DFT results

Task: estimate the r2SCAN, with independent particles result for Dy3PbB [Pm-3m] (gap: HSE06, wavelength: 384, period: 106, width: 32, height: 158).
Answer: optical constant n of the film at a wavelength of 384 nm 3.64 and imaginary part of the film's refractive index at 384 nm 2.76